{"formula": "InAl₃PAs₃", "sg": "R3m", "case": "(112̄0) face, slab thickness = 8.1 Å", "xc": "HISS", "ionization energy [eV]": 6.12}
{"formula": "Na₃Li₂SbO₅", "sg": "Cm", "xc": "r²SCAN", "formation energy [eV per atom]": -1.86}